DFT results

Crystal; Space group; Case; observed; Functional; Remark; Result
NaCl-type hafnium carbide; -; pressure: 5 GPa; -; MACE-MPA-0 (machine-learned potential); -; volume per atom 12.4 Å^3/atom
Ga2Al2GeO8; #12; constrained to the Ga2Al2SiO8 lattice; -; PBEsol; -; "min. optical phonon freq. at Γ (imag. as negative) 141.8 cm-1; orientationally averaged electronic relative permittivity εr,∞ 3.514; directionally averaged long-wavelength refractive index 1.875"
ZrGeSi2O8; #10; -; -; r²SCAN; -; hole effective mass mh* harmonically averaged over directions 1.581 m₀
α-iron; -; -; saturation moment per atom = 2.219 μB (bcc, extrapolated to 0 K); optB86b-vdW; -; magnetic moment per atom 2.12 μB per atom
MnGeO3; R3c; at 10 GPa; MnGeO3 (orthorhombic, Pbca) at ambient pressure: ordered moment = 4.37 μB (for Mn, 1.1 K, Mn I site); PBEsol; not the ground state; highest spin magnetic moment among all atomic sites 4.323 μ_B
Sn2GeSi; R3m; -; -; PBE; -; formation energy per atom 0.07 eV atom⁻¹
Al2RuFeO6; #12; -; -; HSE06; -; magnetic moment per atom 0.50 μB per atom
CoPdTe4; P2/m; -0.8% biaxial strain in the (001) plane; -; PET-OMat-S (machine-learned potential); -; volume per atom 24.1 Å^3/atom
alpha-manganese(II) sulfide; #225; -; -; r²SCAN; not the ground state; magnetic moment per atom 2.49 μB per atom
ordered Hf0.5Zr0.5S2; #164; -; -; PBE+D3(BJ); -; "min. optical phonon freq. at Γ (imag. as negative) 20.09 cm-1; orientationally averaged electronic relative permittivity εr,∞ 9.612; directionally averaged long-wavelength refractive index 3.100"
Cr2OSI2; #25; pressure: 1 GPa; -; LDA; -; volume per atom 21.2 Å^3/atom
LaLuNb2O8; #5; -; -; PBE; doubtful: it includes the strain energy of another functional's geometry; formation energy per atom -3.17 eV atom⁻¹
Al2Se3; R3; -; Al2Se3 (wurtzite, P63mc): band gap = 3.1 eV (298 K); PBEsol; -; computed band gap 1.09 eV
body-centered cubic silver; -; -; -; LDA; -; "density of states at the Fermi level 0.276 states/eV per atom; average vF 14.01 10⁵ m/s; elastic constant C11 127.5 GPa; elastic constant C12 139.9 GPa; elastic constant C44 75.82 GPa"
Cu2GaAlS4; #82; +2.25% biaxial strain parallel to (001); -; PBE; -; "hole effective mass mh* harmonically averaged over directions 0.539 m₀; strain energy 5.182 meV per atom; half-trace of the in-plane stress tensor (compression negative) 1.952 GPa"
ZrMoSiGe; #25; constrained to the ZrTiSiGe lattice; -; PW91; -; density of states within about 0.2 eV of the Fermi energy 0.881 states/eV per atom
ordered In0.4Ga0.6P; #5; -; -; PBE; -; "hole effective mass mh* harmonically averaged over directions 0.165 m₀; G_VRH 41.68 GPa; E_Hill 104.1 GPa; polycrystalline Poisson's ratio ν (Hill average) 0.248; estimated Vickers hardness (empirical correlation) 6.293 GPa"
NiAgCu4Al2; #160; -; -; PET-OMat-S (machine-learned potential); -; formation energy per atom -0.15 eV atom⁻¹
MgCo6Si6; #191; -; -; SevenNet-l3i5 (machine-learned potential); -; "G_VRH 82.34 GPa; E_Hill 216.1 GPa; elastic constant C11 270.6 GPa; elastic constant C12 112.9 GPa; elastic constant C13 129.2 GPa; elastic constant C33 518.8 GPa"
Zn2CdGa2GeO8; #8; -; -; PBE; -; "minimum first-shell distance around Ga 1.866 Å; d_max from Ga to its first coordination shell 2.085 Å"
GaVTe4; P2/m; -; -; LDA; -; "density of states within about 0.4 eV of the Fermi energy 0.663 states/eV per atom; highest spin magnetic moment among all atomic sites 0.565 μ_B"
BaCa2Bi2; #164; -; -; PBEsol; -; volume per atom 39.5 Å^3/atom
Ta3W2Ru5; #10; pressure: 12 GPa; -; PBE; -; computed band gap 0.00 eV
ordered Ga0.5Al0.5P; #8; under uniaxial strain of +2.4% in the [010] direction; -; SevenNet-l3i5 (machine-learned potential); -; volume per atom 21.1 Å^3/atom
FeNbS4; #187; -; -; SCAN; -; "density of states within about 0.2 eV of the Fermi energy 0.418 states/eV per atom; spin polarization ratio near the Fermi energy -37.90 %; highest spin magnetic moment among all atomic sites 2.317 μ_B"
PtOS; #129; -; -; PET-OMat-S (machine-learned potential); -; min. optical phonon freq. at Γ (imag. as negative) -334.5 cm-1
Ge2N2O; #36; uniaxial ε_[001] = -1.5%, ε⊥ = 0; -; r²SCAN; -; electron effective mass 0.32 m₀
TiO2; P3221; -; TiO2 (phase not stated): band gap = 3.2 eV (bulk); HSE06; -; computed band gap 4.88 eV
ordered Ge0.2Si0.8C; #156; -; -; PET-OMat-S (machine-learned potential); -; elastic constant C44 148.2 GPa
Cu2GaAlO4; #164; -; -; HSE06; -; computed min. direct gap 3.924 eV
HfTi2NbN4; Pmm2; -; -; PBEsol; -; formation energy per atom -1.97 eV atom⁻¹
Ag3Cu3Al2; #166; -; -; SevenNet-l3i5 (machine-learned potential); -; formation energy per atom -0.05 eV atom⁻¹